compound	space group	case	functional	result
Ba2PtO3	Immm	-	a learned potential, harmonic, on a structure that the potential relaxed and DFT didn't	lowest optical phonon at Γ (negative if imaginary) by a learned potential -87 cm⁻¹; highest phonon at Γ without the LO shift by a learned potential 590 cm⁻¹; lowest phonon among the waves that double the cell (negative if imaginary) by a learned potential -82 cm⁻¹; most imaginary phonon (negative, or 0 if there is none) by a learned potential -87 cm⁻¹; top of the phonon spectrum by a learned potential 788 cm⁻¹
Ba10(O2)(PO4)6	P-3	-	a learned potential, harmonic, on a structure that the potential relaxed and DFT didn't	lowest optical phonon at Γ (negative if imaginary) by a learned potential 22 cm⁻¹; highest phonon at Γ without the LO shift by a learned potential 1106 cm⁻¹; lowest phonon among the waves that double the cell (negative if imaginary) by a learned potential 34 cm⁻¹; most imaginary phonon (negative, or 0 if there is none) by a learned potential 0 cm⁻¹; top of the phonon spectrum by a learned potential 1114 cm⁻¹; mean phonon frequency by a learned potential 404 cm⁻¹
Be31InPTe31	P1	-	a learned potential, harmonic, on a structure that the potential relaxed and DFT didn't	lowest optical phonon at Γ (negative if imaginary) by a learned potential 54 cm⁻¹; highest phonon at Γ without the LO shift by a learned potential 590 cm⁻¹; lowest phonon among the waves that double the cell (negative if imaginary) by a learned potential 30 cm⁻¹; most imaginary phonon (negative, or 0 if there is none) by a learned potential 0 cm⁻¹; top of the phonon spectrum by a learned potential 591 cm⁻¹; mean phonon frequency by a learned potential 288 cm⁻¹
Ba4CaSi2Sb	I4/mcm	-	a learned potential, harmonic, on a structure that the potential relaxed and DFT didn't	lowest optical phonon at Γ (negative if imaginary) by a learned potential 21 cm⁻¹; highest phonon at Γ without the LO shift by a learned potential 296 cm⁻¹; lowest phonon among the waves that double the cell (negative if imaginary) by a learned potential -54 cm⁻¹; most imaginary phonon (negative, or 0 if there is none) by a learned potential -54 cm⁻¹; top of the phonon spectrum by a learned potential 296 cm⁻¹
Y3AuO6	Cmmm	-	a learned potential, harmonic, on a structure that the potential relaxed and DFT didn't	lowest optical phonon at Γ (negative if imaginary) by a learned potential 26 cm⁻¹; highest phonon at Γ without the LO shift by a learned potential 720 cm⁻¹; lowest phonon among the waves that double the cell (negative if imaginary) by a learned potential -31 cm⁻¹; most imaginary phonon (negative, or 0 if there is none) by a learned potential -31 cm⁻¹; top of the phonon spectrum by a learned potential 733 cm⁻¹
Sr7Mg5Cd12As16	C2/m	element: Mg	a learned potential, harmonic, on a structure that the potential relaxed and DFT didn't	lowest optical phonon at Γ (negative if imaginary) by a learned potential -17 cm⁻¹; highest phonon at Γ without the LO shift by a learned potential 279 cm⁻¹; lowest phonon among the waves that double the cell (negative if imaginary) by a learned potential -15 cm⁻¹; most imaginary phonon (negative, or 0 if there is none) by a learned potential -17 cm⁻¹; top of the phonon spectrum by a learned potential 285 cm⁻¹
Sr6Mg2Cd12GeAs14	P-3	element: Ge	a learned potential, harmonic, on a structure that the potential relaxed and DFT didn't	lowest optical phonon at Γ (negative if imaginary) by a learned potential -49 cm⁻¹; highest phonon at Γ without the LO shift by a learned potential 264 cm⁻¹; lowest phonon among the waves that double the cell (negative if imaginary) by a learned potential -62 cm⁻¹; most imaginary phonon (negative, or 0 if there is none) by a learned potential -62 cm⁻¹; top of the phonon spectrum by a learned potential 268 cm⁻¹